Q: What does WC give for a monoclinic NiPt3W(001) slab in C2/c (8.8 Å thick film)?
A: The E_vac − EF is 5.27 eV.

Q: What does DFT (LDA) give for a cubic Ti4MgO8(001) slab in F-43m (12.6 Å thick film) (remark: doubtful: the k-mesh, or the interpolation on it, may be too coarse)?
A: The E_vac − EF is 3.80 eV.

Task: estimate the DFT (LDA) result for a monoclinic NiHf2P(010) slab in P21/m (5.3 Å thick film).
Answer: E_vac − EF 3.58 eV

Task: estimate the DFT-HSE06 result for a tetragonal NiPd4Fe4(001) slab in I4/mmm (5.4 Å thick film) (remark: doubtful: the run may have ended in a false, metastable or unconverged electronic or spin state).
Answer: E_vac − EF 4.09 eV

Q: What does OFR2 give for a ThCr2Si2-type Rh2SrAs2(101) slab (19.1 Å thick film)?
A: The E_vac − EF is 4.20 eV.

Task: estimate the DFT-HSE06 result for a rhombohedral AlZnCu2Sc4(11-20) slab in R-3m (7.0 Å thick film).
Answer: E_vac − EF 3.88 eV

Q: What does HSEsol give for the (001) surface of SrIrSi in P213 (9.7 Å film)?
A: The E_vac − EF is 2.20 eV.

Q: What does r2SCAN+D3(BJ) give for a cubic WSTe(110) slab in F-43m (9.0 Å thick film)?
A: The E_vac − EF is 4.89 eV.

Task: estimate the DFT-r2SCAN result for a MnP-type ZrTe(110) slab (8.3 Å thick film) (remark: doubtful).
Answer: E_vac − EF 3.77 eV

Q: What does TM give for a rhombohedral Ag2AuPt(11-20) slab in R-3m (8.4 Å thick film)?
A: The E_vac − EF is 4.51 eV.

Q: What does BLYP give for a (101) film of SnRh2Y3 (around 10 Å in thickness, indices relative to the ordered structure's axes, outermost Rh exchanged for Co)?
A: The E_vac − EF is 2.37 eV.

Task: estimate the r2SCAN+rVV10 result for a rhombohedral Al2CoTi(11-20) slab in R-3m (5.5 Å thick film).
Answer: E_vac − EF 3.91 eV

Q: What does PBEsol+U give for S substituting for Cl (site 3 of 3) in a sheet of VNICl3 (16.7% S) (remark: doubtful)?
A: The E_vac − EF is 6.52 eV.

Q: What does EV93 give for the (11-20) surface of ZnSnSbBi in R3m (6.8 Å film)?
A: The E_vac − EF is 4.26 eV.

Task: estimate the v2-sregTM result for a tetragonal Ga5Sc4Ca(110) slab in P4/mmm (9.5 Å thick film).
Answer: E_vac − EF 3.70 eV

Task: estimate the BEEF-vdW result for a triclinic SnPd8As2(100) slab in P-1 (8.9 Å thick film).
Answer: E_vac − EF 4.98 eV

Task: estimate the HSE12s result for a tetragonal MoTa(100) slab in P4/nmm (6.4 Å thick film).
Answer: E_vac − EF 3.86 eV

Q: What does DFT-PBEsol give for the (010) surface of TaMoSi in Ima2 (6.0 Å film)?
A: The E_vac − EF is 4.14 eV.

Q: What does DFT-HSE06 give for a tetragonal NiCo2Mo(100) slab in I-4m2 (5.3 Å thick film) (remark: doubtful)?
A: The E_vac − EF is 4.25 eV.

Q: What does optB86b-vdW give for a tetragonal PtMg2SrGe(100) slab in I4mm (6.6 Å thick film)?
A: The E_vac − EF is 3.51 eV.

Q: What does DFT-r2SCAN give for the (10-10) surface of UOs2 in P63/mmc (14.0 Å film)?
A: The E_vac − EF is 3.94 eV.

Task: estimate the r2SCAN+rVV10 result for a rhombohedral NiPt2Si4(10-11) slab in R-3m (9.7 Å thick film).
Answer: E_vac − EF 4.93 eV

Task: estimate the DFT-r2SCAN result for an orthorhombic Pt8Cr2V(001) slab in Immm (5.8 Å thick film).
Answer: E_vac − EF 5.01 eV

Q: What does DFT-PBEsol give for the (110) surface of Ag4Zn5Al in P4/mmm (7.9 Å film)?
A: The E_vac − EF is 4.41 eV.